According to PBE, the strontium cadmium lead telluride Sr4Cd4Pb3Te3 (space group #8) (biaxial ε_∥ = -4.5%, (001) plane) has a cell volume per atom of 32.6 A^3/atom.
At the PET-OMat-S (machine-learned potential) level, PtSn4 intermetallic (space group #68) (biaxial ε_∥ = +1.5%, (001) plane) shows an E_strain of 2.973 meV per atom and a ⟨σ_∥⟩ (tension positive) of 1.257 GPa.
At the GFN1-xTB (tight binding) level, ordered InP0.75Sb0.25 (space group #38) (uniaxial [010] strain of +2.4%, laterally clamped) shows an E_strain of 4.626 meV per atom and a uniaxial stress (+ tensile, − compressive) of 2.157 GPa.
According to HSE06@PBE, SnGeC14 (space group P-4m2) has a theoretical lowest direct bandgap of 2.897 eV.
At the PBEsol level, the yttrium copper oxide Y2CuO4 (space group #139) (P = 8 GPa) (remark: doubtful) shows a DOS within ~0.2 eV of E_F of 0.094 states/eV per atom.
At the PBEsol level, cubic Cs3Sb shows an orientationally averaged effective hole mass (harmonic average) of 0.645 m₀.
At the PBEsol level, ordered GeS1.25Te0.25Se0.5 (space group #8) shows a DOS within ~0.4 eV of E_F of 0.281 states/eV per atom.
At the r2SCAN level, Pd4VSi (space group Pmmn) (remark: not the ground state; doubtful: it includes the strain energy of another functional's geometry) shows a heat of formation of -0.33 eV per atom.
According to PBE+U, Cu2ScAlO4 (space group P-3m1) has a cell volume per atom of 11.7 A^3/atom.
At the optB88-vdW level, Hf4ZrC4O (space group #160) (uniaxially strained by +1.6% along [1-100]) shows a theoretical band gap of 0.00 eV.
According to PBEsol, AlBN2 (space group #26) (uniaxially strained by +1% along [100]) has a lowest zone-centre optic mode frequency (negative when imaginary) of 252.3 cm-1, a mean electronic dielectric constant ε_∞ of 4.838 and an isotropically averaged refractive index n(λ → ∞) of 2.199.
According to PET-OMAD-S (machine-learned potential), ordered In0.5Ga0.5As (space group #156) has a heat of formation of -0.22 eV per atom.
According to MACE-MPA-0 (machine-learned potential), CuPt-ordered In0.5Ga0.5Sb has a cell volume per atom of 33.0 A^3/atom.
At the SevenNet-0 (machine-learned potential) level, ordered In0.75Sc0.25N (space group #6) shows a heat of formation of -0.39 eV per atom.
At the WC level, Pb2ZrTiO6 (space group Pmm2) (-1.6% biaxial strain in the (001) plane) (remark: doubtful) shows an effective mass of electrons of 1.00 m₀.
According to LDA, the vanadium nickel fluoride VNiF (space group #160) (biaxial ε_∥ = -0.75%, (0001) plane) has a theoretical band gap of 0.00 eV.
At the GW (G₀W₀@PBE) level, ordered Al0.75Ga0.25P (space group #8) (uniaxially strained by +3.6% along [010]) shows a theoretical band gap of 2.02 eV.
At the LDA level, the nickel copper germanide Ni3Cu3Ge2 (space group #160) (P = 3 GPa) shows a DOS within ~0.2 eV of E_F of 0.445 states/eV per atom.
According to LDA, PdAgAl4 intermetallic (space group #166) (P = 7.5 GPa) has a DOS within ~0.2 eV of E_F of 0.333 states/eV per atom.
At the PBE level, Ga2PAs (space group P-4m2) (+0.5% biaxial strain in the (100) plane) shows a cell volume per atom of 22.8 A^3/atom.
At the MACE-MPA-0+D3(BJ) (machine-learned potential) level, RbBa4Sb3O (space group #140) shows a cell volume per atom of 35.3 A^3/atom.
According to LDA, ordered AlAs0.25P0.75 (space group #215) has a lowest zone-centre optic mode frequency (negative when imaginary) of 115.3 cm-1.
According to MACE-MPA-0 (machine-learned potential), Ge4SnSeTe4 (space group P4mm) (remark: doubtful: it includes the strain energy of another functional's geometry) has a heat of formation of 0.04 eV per atom.
At the PBEsol level, gamma-HMnO2 (space group P21/c) (remark: not the ground state) shows a net magnetic moment μ of 0.99 Bohr magnetons per atom.
According to PBEsol, the vanadium platinum silicide VPt2Si3 (space group #26) (biaxial ε_∥ = +3%, (001) plane) has a DOS within ~0.4 eV of E_F of 0.368 states/eV per atom.
According to EAM (force field), FeCo2Ni intermetallic (space group #99) has a stiffness matrix element C44 of 106.3 GPa, a VRH Poisson's ratio of 0.339, an isotropic aggregate V_P of 5.256 km s⁻¹, a v_t (polycrystal) of 2.597 km s⁻¹ and an elastic Debye temperature θ_D of 388.1 K.
According to WC, ordered GeZr0.5Ti0.5O3 (space group #107) has an effective mass of electrons of 0.43 m₀.
At the PBEsol level, NaCl-type RbH shows a lattice parameter along the a axis of 5.907 Å, a density of 2.787 g/cc, an average distance from each atom to its closest neighbor of 2.953 Å, a shortest Rb–neighbor distance in the first coordination shell of 2.953 Å and a longest Rb–X distance (X = first-shell neighbor) of 2.953 Å. As measured, it has a = 6.049 Å (B1) and a density of 2.6 g/cm³ (cubic, 298 K).
According to LDA, ordered In0.25Ga0.75Se0.25S0.75 (space group #156) (biaxial ε_∥ = +1.6%, (0001) plane) has an E_strain of 4.306 meV per atom and a ⟨σ_∥⟩ (tension positive) of 1.902 GPa.
At the PET-MAD-S 1.6 (machine-learned potential) level, the scandium tantalum indium carbide ScTaInC (space group #187) (ordered, space group P-6m2, 0% unlike pairs) shows a heat of formation of -0.58 eV per atom.
At the PBE level, Li2TiWO6 (space group R3) (-1.5% uniaxial strain along [0001]) shows a theoretical lowest direct bandgap of 2.959 eV.
At the CHGNet 0.3.0 (machine-learned potential) level, the chromium platinum oxide CrPtO2 (space group #12) (biaxial ε_∥ = -2%, (010) plane) shows a cell volume per atom of 11.7 A^3/atom.